[RPBE] ThRh₂Ge₂(103) surface (space group I4/mmm, #139) (remark: on (103), nearest to Rh): barrier to splitting gaseous H2 in RPBE = 0.40 eV, transition-state energy for splitting H2 in RPBE = 0.40 eV, energy of H2's fragments side by side in RPBE = 0.37 eV
[RPBE] Cu2Al (space group I4/mmm), (110) surface (remark: on (110), nearest to Cu): barrier to splitting gaseous H2 in RPBE = 0.93 eV, transition-state energy for splitting H2 in RPBE = 0.93 eV, energy of H2's fragments side by side in RPBE = 0.20 eV
[RPBE] ThGa₃N(001) surface (space group P4/nmm, #129): barrier to splitting gaseous H2 in RPBE = 0.11 eV, energy of H2's fragments side by side in RPBE = -0.95 eV
[RPBE] Co₂NiGa₃(010) surface (space group P2₁/m, #11): barrier to splitting gaseous H2 in RPBE = 0.21 eV, barrier to splitting adsorbed H2 in RPBE = 0.11 eV, adsorption energy of whole H2 in RPBE = -0.20 eV, energy of H2's fragments side by side in RPBE = -0.22 eV
[RPBE] In₂Ti₅N₄(0001) surface (space group R3̄m, #166): barrier to splitting gaseous H2 in RPBE = 1.32 eV, transition-state energy for splitting H2 in RPBE = 1.32 eV, energy of H2's fragments side by side in RPBE = 0.73 eV
[RPBE] FeSi₂(101) surface (space group P4/mmm, #123): barrier to splitting gaseous H2 in RPBE = 0.33 eV, transition-state energy for splitting H2 in RPBE = 0.33 eV, energy of H2's fragments side by side in RPBE = 0.33 eV
[RPBE] NbSiSb(001) surface (space group P4/nmm, #129): barrier to splitting gaseous H2 in RPBE = 1.33 eV, transition-state energy for splitting H2 in RPBE = 1.33 eV, energy of H2's fragments side by side in RPBE = 0.99 eV
[RPBE] LaCu₂Ge₂(103) surface (space group I4/mmm, #139): barrier to splitting gaseous H2 in RPBE = 0.66 eV, transition-state energy for splitting H2 in RPBE = 0.66 eV, energy of H2's fragments side by side in RPBE = 0.38 eV
[RPBE] ThPd₂(001) surface (space group I4/mmm, #139) (remark: on (001), nearest to Pd): barrier to splitting gaseous H2 in RPBE = 0.21 eV, transition-state energy for splitting H2 in RPBE = 0.21 eV, energy of H2's fragments side by side in RPBE = -0.54 eV
[RPBE] AcPtGa(112̄0) surface (space group P6̄2m, #189): barrier to splitting gaseous H2 in RPBE = 0.28 eV, transition-state energy for splitting H2 in RPBE = 0.28 eV, energy of H2's fragments side by side in RPBE = -0.24 eV
[RPBE] rock salt TiC(100) surface: barrier to splitting gaseous H2 in RPBE = 0.91 eV, transition-state energy for splitting H2 in RPBE = 0.91 eV, energy of H2's fragments side by side in RPBE = 0.89 eV
[RPBE] ZrPdAu(110) surface (space group I4mm, #107): barrier to splitting gaseous H2 in RPBE = 0.44 eV, transition-state energy for splitting H2 in RPBE = 0.44 eV, energy of H2's fragments side by side in RPBE = -0.15 eV
[RPBE] rock-salt ZrC (space group Fm-3m), (100) surface: barrier to splitting gaseous H2 in RPBE = 0.74 eV, transition-state energy for splitting H2 in RPBE = 0.74 eV, energy of H2's fragments side by side in RPBE = 0.59 eV
[RPBE] LaPdSi₃(100) surface (space group I4mm, #107) (remark: on (100), nearest to La and Si): barrier to splitting gaseous H2 in RPBE = 0.80 eV, transition-state energy for splitting H2 in RPBE = 0.80 eV
[RPBE] ScNi2Ge2Si (space group I4/mmm), (001) surface: barrier to splitting gaseous H2 in RPBE = 0.67 eV, energy of H2's fragments side by side in RPBE = -0.12 eV, transition-state energy for splitting H2 in RPBE = 0.67 eV